First-principles data

- bismuth indium telluride (BiIn2Te3) in Immm, no. 71, Ar_{i} defect: r²SCAN+rVV10 change of the cell's net moment with one Ar atom added 0.00 μB